Task: estimate the ωB97M-V//ωB97X-D3(BJ) result for electron attachment to an isolated InF(OH)2 molecule with dissociation into neutral InF(OH) and the OH⁻ anion (remark: not checked against measurements).
Answer: thermochemical threshold at 0 K 1.77 eV

Task: estimate the B2GP-PLYP-D3(BJ)//ωB97X-D3(BJ) result for the gas-phase dissociative electron attachment e⁻ + Mo(NtBu)2H → Mo(NtBu)H⁻ + NtBu (remark: not checked against measurements; a ground state's spin is unsure; spin-contaminated).
Answer: thermochemical threshold at 0 K 4.58 eV

Task: estimate the B2GP-PLYP-D3(BJ)//ωB97X-D3(BJ) result for the gas-phase ion-pair formation e⁻ + ZrO(OH) → Zr(OH)⁺ + O⁻ + e⁻ (remark: not checked against measurements).
Answer: thermochemical threshold at 0 K 12.60 eV

Q: What does ωB97M-V//ωB97X-D3(BJ) give for the gas-phase electron–CoFCl2 collision process yielding the CoCl2⁺ fragment ion, a neutral F atom and 2 free electrons (remark: not checked against measurements)?
A: The thermochemical threshold at 0 K is 13.46 eV.